Computed values

[PET-OMat-S+D3(BJ) (machine-learned potential)] ordered In0.5Ga0.5P0.5As0.5 in P3m1, +1% biaxial strain in the (11-20) plane, other dimensions held: lowest Γ-point phonon frequency excluding acoustic modes (imaginary reported as negative) = 49.55 cm-1
[PBE] Li2LuInO4 in I-4m2: lowest Γ-point phonon frequency excluding acoustic modes (imaginary reported as negative) = 83.16 cm-1
[r2SCAN] ordered Sc0.8Al0.2N in I4/mmm: lowest Γ-point phonon frequency excluding acoustic modes (imaginary reported as negative) = -113.1 cm-1
[MACE-MPA-0 (machine-learned potential)] ordered Mg0.5Zn0.5O in R-3m, +0.8% biaxial strain in the (0001) plane: lowest Γ-point phonon frequency excluding acoustic modes (imaginary reported as negative) = 150.0 cm-1
[Tersoff (force field)] SiO2 in P6_322, +2.4% biaxial strain in the (0001) plane: lowest Γ-point phonon frequency excluding acoustic modes (imaginary reported as negative) = -190.1 cm-1
[SevenNet-l3i5 (machine-learned potential)] Hf2Nb2TiC5 in R3m: lowest Γ-point phonon frequency excluding acoustic modes (imaginary reported as negative) = 81.40 cm-1
[PBEsol] Sc3InAl2N6 in Cm, -1.5% biaxial strain in the (001) plane: lowest Γ-point phonon frequency excluding acoustic modes (imaginary reported as negative) = 144.4 cm-1
[MACE-MPA-0 (machine-learned potential)] ordered Hf0.25Zr0.75O2 in Immm: lowest Γ-point phonon frequency excluding acoustic modes (imaginary reported as negative) = 65.70 cm-1
[PET-OMat-S (machine-learned potential)] Mo6RuNi in Pm-3: lowest Γ-point phonon frequency excluding acoustic modes (imaginary reported as negative) = 129.3 cm-1
[PET-OMat-S (machine-learned potential)] wurtzite SiGe in P63mc, +2.4% biaxial strain in the (10-10) plane: lowest Γ-point phonon frequency excluding acoustic modes (imaginary reported as negative) = 76.51 cm-1
[rigid-ion Morse (force field)] MgZn2O3 in P3m1, +1.5% biaxial strain in the (0001) plane, other dimensions held: lowest Γ-point phonon frequency excluding acoustic modes (imaginary reported as negative) = 86.15 cm-1
[PBE] ScGaAlN3 in Imm2 (remark: doubtful): lowest Γ-point phonon frequency excluding acoustic modes (imaginary reported as negative) = 120.9 cm-1
[PET-OMat-S (machine-learned potential)] TiMoRe2 in Fm-3m, -1% biaxial strain in the (110) plane: lowest Γ-point phonon frequency excluding acoustic modes (imaginary reported as negative) = 170.1 cm-1
[PBEsol] CuAuSn8 in C222: lowest Γ-point phonon frequency excluding acoustic modes (imaginary reported as negative) = 33.39 cm-1
[PBE+D3(BJ)] orthorhombic SiSe2 in Ibam: lowest Γ-point phonon frequency excluding acoustic modes (imaginary reported as negative) = 55.97 cm-1
[CHGNet 0.3.0 (machine-learned potential)] ordered Si0.375Ge0.625 in P-43m, +0.5% biaxial strain in the (001) plane: lowest Γ-point phonon frequency excluding acoustic modes (imaginary reported as negative) = -35.08 cm-1
[PET-OMAD-S (machine-learned potential)] Zn3Ag3AsP2 in P-6: lowest Γ-point phonon frequency excluding acoustic modes (imaginary reported as negative) = -107.0 cm-1
[r2SCAN] Sn2CO2, nanosheet, +6% biaxial strain in its plane: lowest Γ-point phonon frequency excluding acoustic modes (imaginary reported as negative) = 123.8 cm-1
[PBEsol] ZrSnO4 in Cmmm, -2% biaxial strain in the (010) plane: lowest Γ-point phonon frequency excluding acoustic modes (imaginary reported as negative) = 78.30 cm-1
[PET-OMat-S (machine-learned potential)] TiWAs2 in Imm2, -1% biaxial strain in the (010) plane: lowest Γ-point phonon frequency excluding acoustic modes (imaginary reported as negative) = 139.6 cm-1
[PET-OMat-S (machine-learned potential)] Hf3Si3N8 in R-3m: lowest Γ-point phonon frequency excluding acoustic modes (imaginary reported as negative) = -85.94 cm-1
[PBE] MgSc2SiO6 in P-6m2: lowest Γ-point phonon frequency excluding acoustic modes (imaginary reported as negative) = -36.36 cm-1, average high-frequency dielectric constant = 4.308, direction-averaged n(0) = 2.076, ne − no = -0.007
[PET-OMat-S (machine-learned potential)] SnWTe8 in P422, on the lattice of TiWTe8: lowest Γ-point phonon frequency excluding acoustic modes (imaginary reported as negative) = -48.83 cm-1
[r2SCAN] ordered GeSe0.5Te0.5 in P4/mmm, at 2 GPa: lowest Γ-point phonon frequency excluding acoustic modes (imaginary reported as negative) = -118.6 cm-1